Computed values

Q: What does GGA-PBEsol give for the rubidium sodium iron bromide Rb$_2$NaFeBr$_6$ (space group Fm$\bar{3}$m) (remark: not the ground state)?
A: The polycrystalline shear modulus in the Voigt-Reuss-Hill approximation is 8.65 GPa, the Hill Young's modulus E$_H$ is 22.66 GPa, the C44 is 6.58 GPa, the largest single-site spin moment (m$_{max}$) is 3.769 μB, the Voigt-Reuss-Hill Poisson ratio ν$_{VRH}$ is 0.309 and the polycrystalline longitudinal sound velocity is 2.823 km s⁻¹.

Task: estimate the MACE-MPA-0 (machine-learned potential) result for the Mo-Cr compound MoCr$_3$ (space group Cmcm).
Answer: polycrystalline shear modulus in the Voigt-Reuss-Hill approximation 110.9 GPa, Hill Young's modulus E$_H$ 291.5 GPa, Voigt-Reuss-Hill Poisson ratio ν$_{VRH}$ 0.315, polycrystalline longitudinal sound velocity 7.123 km s⁻¹, isotropic aggregate V$_S$ 3.703 km s⁻¹ and Debye temperature (elastic) 525.6 K

Q: What does PET-OMat-S (machine-learned potential) give for the lead molybdenum fluoride PbMoF$_6$ (space group Fm$\bar{3}$m)?
A: The polycrystalline shear modulus in the Voigt-Reuss-Hill approximation is 15.19 GPa, the Hill Young's modulus E$_H$ is 41.23 GPa, the energy relative to the R$\bar{3}$m phase is -46.22 meV/atom and the Voigt-Reuss-Hill Poisson ratio ν$_{VRH}$ is 0.357.

Q: What does PET-OMat-S (machine-learned potential) give for the titanium palladium nickel silicide Ti$_2$PdNiSi$_4$ (space group Pm)?
A: The polycrystalline shear modulus in the Voigt-Reuss-Hill approximation is 54.93 GPa, the Hill Young's modulus E$_H$ is 147.0 GPa, the Voigt-Reuss-Hill Poisson ratio ν$_{VRH}$ is 0.338, the polycrystalline longitudinal sound velocity is 6.329 km s⁻¹, the isotropic aggregate V$_S$ is 3.133 km s⁻¹ and the Debye temperature (elastic) is 436.1 K.